Simulation summary

- ZrTi₃Au₄In₈ (I4/mmm, tetragonal): SevenNet-0 (machine-learned potential) formation enthalpy -0.20 eV per atom
- Sr₃As₂ (Immm, orthorhombic), (1 0 0) surface plane, 13.7 Å film: r²SCAN average nearest-neighbour interatomic distance 3.011 angstrom, film thickness measured between the outermost atomic centers 11.62 angstrom, shortest nearest-neighbor distance 2.870 angstrom